Computed values

## one oxygen atom introduced into the amorphous VN structure, begun with parallel moments, in one cell, at the most stable site, with nearby atoms V 1.96, V 1.98, V 2.01, V 2.10 Å away
DFT (PBEsol) results
remark: a most stable site has a host atom moved to another place, and a lower one may have been missed; a learned potential made the glass
Bader effective charge of O: -1.16 e
rough estimate of the partial volume of oxygen: 2.4 Å3
ΔM on O incorporation: 0.00 μ_B
largest shift in a host atom's position (one nitrogen atom): 1.78 Å